- TiSi (Pnma), Ag migration by the vacancy mechanism, on Si's site, paired with a vacancy of Si, axes b < c < a: r²SCAN net Bader charge of the Ag atom in the transition state -1.35 e, magnetic moment of Ag at the transition state 0.01 Bohr magnetons, saddle-point relaxation volume 13.6 Å³, shortest Ag–Si separation in the transition-state geometry 2.44 Å, shortest Ag–Ti separation in the transition-state geometry 2.64 Å
- Mo3Si (Pm-3n, cubic), one extra Ag atom, Si-site kick-out, with the displaced Si kept in the cell: r²SCAN net Bader charge of silver -0.74 e, atomic magnetic moment of silver 0 Bohr magnetons, relaxation volume 25.4 Å³, minimum Ag-Si distance 2.38 Å, minimum Ag-Mo distance 2.74 Å